Computed values

Task: estimate the RPBE on r²SCAN geometries result for Mn migration by the vacancy mechanism in Nb4N3 (I4/mmm) (on Nb's site, paired with a vacancy of Nb) (remark: not checked against measurements; activation energies built on it missed their lab check).
Answer: migration barrier within the (001) plane 3.05 eV, upper bound on the 3D migration barrier 3.36 eV and peak energy of the highest impurity–vacancy exchange step, measured from the most strongly bound impurity–vacancy pair 0.89 eV

Q: What does PBEsol on r²SCAN geometries give for migration of the silver interstitial in tantalum(III) nitride (P-62m, No. 189) (remark: not checked against measurements)?
A: The migration barrier within the (001) plane is 2.92 eV, the activation energy for migration in three dimensions is 3.05 eV, the relative energy of the true interstitial configuration, referenced to the most stable configuration with the atom on a host site is 0.74 eV and the activation energy for migration as a true interstitial, with no stop on a host atom's site is 2.30 eV.

Q: What does HSE06 hybrid DFT give for boron-vacancy-assisted migration of boron-site tin in c-boron nitride (path: the lowest for long-range travel, charge -2) (remark: not checked against measurements)?
A: The diffusion barrier is 4.21 eV, the ΔVm (> 0 if the migration barrier rises under compression) is 1.2 Å³, the dE_m/dε for in-plane biaxial strain, (001) plane (ε > 0 in tension, min. over orientations) is -156 meV/%, the dE_m/dε for in-plane biaxial strain, (001) plane (ε > 0 in tension, max. over orientations) is 174 meV/%, the min. dE_m/dε over orientations (uniaxial stress ∥ [110], tensile ε > 0) is -139 meV/% and the largest (most positive) strain coefficient of the migration energy among orientations, under uniaxial tension along [110] is 127 meV/%.

Q: What does r2SCAN meta-GGA give for migration of the sulfur interstitial in zircon-type hafnium(IV) silicate (path: the lowest for long-range travel along one line, charge +2) (remark: not checked against measurements)?
A: The diffusion barrier is 1.55 eV, the ΔVm (> 0 if the migration barrier rises under compression) is 2.7 Å³, the slope of migration energy vs. tensile biaxial strain in the (001) plane is -189 meV/%, the min. dE_m/dε over orientations (uniaxial stress ∥ [100], tensile ε > 0) is -104 meV/% and the largest (most positive) strain coefficient of the migration energy among orientations, under uniaxial tension along [100] is -76 meV/%.

Q: What does r2SCAN meta-GGA give for migration of the iridium interstitial in titanium (P63/mmc, No. 194) (remark: not checked against measurements; activation energies built on it missed their lab check)?
A: The activation energy for migration in three dimensions is 0.39 eV.

Q: What does optB86b-vdW on r²SCAN geometries give for vacancy-mediated germanium diffusion in hafnium(IV) carbide (Fm-3m, No. 225) (substitutional on the C site, paired with V_C) (remark: not checked against measurements; activation energies built on it missed their lab check)?
A: The activation energy for migration in three dimensions is 3.54 eV and the peak energy of the highest impurity–vacancy exchange step, measured from the most strongly bound impurity–vacancy pair is 3.52 eV.

Q: What does optB86b-vdW on r²SCAN geometries give for vacancy-mediated nickel diffusion in ScAl (Pm-3m, No. 221) (substitutional on the Sc site, paired with V_Sc) (remark: not checked against measurements; the whole cell distorts, so it may depend on the cell's size; an upper bound; activation energies built on it missed their lab check)?
A: The activation energy for migration in three dimensions is 1.71 eV and the peak energy of the highest impurity–vacancy exchange step, measured from the most strongly bound impurity–vacancy pair is 1.36 eV.

Q: What does r2SCAN meta-GGA give for the Ti vacancy on Si/Ti-terminated C54 TiSi2(100) (ideal cut, a < b < c setting) (remark: this method missed its lab check on pure metals' adatoms; a lower path may exist; may depend on the cell's size; may not be converged with the cell's size; this ideal face wouldn't be stable in equilibrium)?
A: The activation energy for migration along [0-11] is 0.83 eV and the migration energy in the [0-11] direction referenced to the lowest metastable state on the path is 0.67 eV.